Q: What does transition-state theory on optB88-vdW//r2SCAN+rVV10 give for tricarbonyl(trimethylenemethane)ruthenium adsorbed on methylated amorphous SiO₂ as a model for SiOCH, with 2.8 Si–CH₃ nm⁻² and 1.4 OH nm⁻² (1.45 nm² of surface per supercell) (remark: not checked against measurements; one patch of a glass that a learned potential made; the slab may have a lower form)?
A: The activation energy of non-dissociative desorption at 250 °C (Arrhenius) is 0.67 eV, the log10[k_des,mol (s⁻¹)] at 150 °C is 9.5, the log10[k_des,mol (s⁻¹)] at 250 °C is 11.0, the log10[k_des,mol (s⁻¹)] at 350 °C is 12.0 and the log10[k_des,mol (s⁻¹)] at 450 °C is 12.7.

Q: What does transition-state theory on HSE06-D3(BJ)//r2SCAN+rVV10 give for Mo(CO)6 adsorbed on a full inhibitor layer of methanesulfonic acid (bound by MeSO3H + OH* → CH3SO3* + H2O; 3.6 per nm²), less one molecule per cell, on a-Al₂O₃ (7.2 OH/nm²) (1.11 nm² of surface per supercell) (remark: not checked against measurements; one patch of a glass that a learned potential made; the slab has a lower form; with estimated vibrations)?
A: The activation energy of non-dissociative desorption at 250 °C (Arrhenius) is 0.65 eV, the log10[k_des,mol (s⁻¹)] at 150 °C is 8.7, the log10[k_des,mol (s⁻¹)] at 250 °C is 10.2 and the log10[k_des,mol (s⁻¹)] at 350 °C is 11.2.

Q: What does transition-state theory on optB88-vdW//r2SCAN+rVV10 give for triethylaluminium adsorbed on a full inhibitor layer of aniline (bound by aniline → C6H6N* + ½ H2; 2.0 per nm²), less one molecule per cell, on bare W(110) (1.48 nm² cell) (remark: not checked against measurements; with estimated vibrations)?
A: The activation energy of non-dissociative desorption at 250 °C (Arrhenius) is 2.18 eV, the log10[k_des,mol (s⁻¹)] at 150 °C is -5.5, the log10[k_des,mol (s⁻¹)] at 250 °C is -0.5 and the log10[k_des,mol (s⁻¹)] at 350 °C is 2.8.

Task: estimate the transition-state theory on rev-vdW-DF2//r2SCAN+rVV10 result for tetrakis(ethylmethylamido)hafnium adsorbed on a full inhibitor layer of acetylacetone (enol) (bound by Hacac → C5H7O2* + ½ H2; 2.7 per nm²) on bare Cu(111) (1.48 nm² cell) (remark: not checked against measurements; the inhibitors move aside, over an unknown barrier; with estimated vibrations).
Answer: activation energy of non-dissociative desorption at 250 °C (Arrhenius) 0.96 eV, log10[k_des,mol (s⁻¹)] at 150 °C 9.7 and log10[k_des,mol (s⁻¹)] at 250 °C 11.9

Q: What does transition-state theory on rev-vdW-DF2//r2SCAN+rVV10 give for WCl5 adsorbed on a full inhibitor layer of acetic acid (bound by AcOH → C2H3O2* + ½ H2; 5.6 per nm²) on clean TiN(100) (1.78 nm² of surface per supercell) (remark: not checked against measurements; each molecule is taken to wait as the bound ion; the adsorbed precursor is ionized, so this holds only at about one per cell; with estimated vibrations)?
A: The activation energy of non-dissociative desorption at 400 °C (Arrhenius) is 0.95 eV, the log10[k_des,mol (s⁻¹)] at 250 °C is 7.8, the log10[k_des,mol (s⁻¹)] at 400 °C is 9.9 and the log10[k_des,mol (s⁻¹)] at 550 °C is 11.2.

Q: What does transition-state theory on rev-vdW-DF2//r2SCAN+rVV10 give for HfI4 adsorbed on a full inhibitor layer of butanethiol (bound by BuSH + OH* → C4H9S* + H2O; 3.3 per nm²) on a-HfO₂ (6.7 OH/nm²) (1.19 nm² of surface per supercell) (remark: not checked against measurements; one patch of a glass that a learned potential made; with estimated vibrations)?
A: The activation energy of non-dissociative desorption at 250 °C (Arrhenius) is 0.97 eV, the log10[k_des,mol (s⁻¹)] at 150 °C is 7.3, the log10[k_des,mol (s⁻¹)] at 250 °C is 9.5 and the log10[k_des,mol (s⁻¹)] at 350 °C is 11.0.

Q: What does transition-state theory on optB88-vdW//r2SCAN+rVV10 give for tricarbonyl(trimethylenemethane)ruthenium adsorbed on a full inhibitor layer of bis(dimethylamino)dimethylsilane (bound by SiMe2(NMe2)2 → SiC6H17N2* + ½ H2; 1.9 per nm²), less one molecule per cell, on bare Ru(0001) surface (1.57 nm² of surface per supercell) (remark: not checked against measurements; with estimated vibrations)?
A: The activation energy of non-dissociative desorption at 250 °C (Arrhenius) is 2.52 eV, the log10[k_des,mol (s⁻¹)] at 150 °C is -11.8, the log10[k_des,mol (s⁻¹)] at 250 °C is -6.1 and the log10[k_des,mol (s⁻¹)] at 350 °C is -2.2.

Q: What does transition-state theory on r2SCAN+rVV10 give for MoO2Cl2 adsorbed on a full inhibitor layer of 3-hexyne (bound by hexyne + H* → C6H11*; 2.7 per nm²) on amorphous MoO3 with 4.1 OH per nm² (a model of molybdenum's native oxide) (1.46 nm² cell) (remark: not checked against measurements; one patch of a glass that a learned potential made; with estimated vibrations)?
A: The activation energy of non-dissociative desorption at 400 °C (Arrhenius) is 0.67 eV, the log10 of the frequency factor for molecular desorption in s⁻¹ at 400 °C is 18.1, the log10[k_des,mol (s⁻¹)] at 250 °C is 11.6 and the log10[k_des,mol (s⁻¹)] at 400 °C is 13.0.